compound & symmetry & method & total magnetic moment per atom [μB per atom] \\
\hline
triclinic Mo$_{2}$Si$_{4}$O$_{23}$P$_{4}$ & P$\bar{1}$ & r2SCAN+U & 0.0 \\